Computed values

GGA-PBEsol gives the neutral Co self-interstitial in Ti₅Co₂ [C2/c, #15] (periodic cell with 28 atoms) (remark: doubtful: it relaxed to a cell whose proportions differ from the given one's by over 8%) a density of states within about 0.4 eV of the Fermi level of 1.060 states/eV per atom.

r2SCAN+D3(BJ)-ATM gives a neutral Ga-site vacancy (site 1 of 2) in InGaAs₂ [Pmm2, #25] (24-atom host supercell, chemical potentials taken from the elemental phases) (remark: doubtful) a formation energy of 3.60 eV.

MACE-MPA-0 (machine-learned potential) predicts that the (11-20) surface of Fe2Co2Ni [R3m] (3.7 Å film) has a surface energy of 2.32 J/m².

N12 predicts that the (100) surface plane of Pd₃InSn [C2/m, #12] (19.4 Å thick) has a work function of 3.93 eV.